Within WC, TiMo<sub>3</sub> [Fm-3m, #225] (remark: doubtful: it includes the strain energy of another functional's geometry) is found to have a mixing energy relative to Mo and Ti in the Im-3m structure of -153.8 meV/atom.